B3NP2 (Imm2), uniaxial strain ε = +3.6% along [001]
functional: r²SCAN
lowest optical phonon at the zone centre (negative if imaginary): 308.2 cm⁻¹
mean lattice thermal conductivity at 300 K: 80.58 W/(m K)
mean lattice thermal conductivity at 300 K with a single isotope of each element: 84.38 W/(m K)

Ta2Mo3 (I4/mmm)
functional: HSE
lowest optical phonon at the zone centre (negative if imaginary): 84.06 cm⁻¹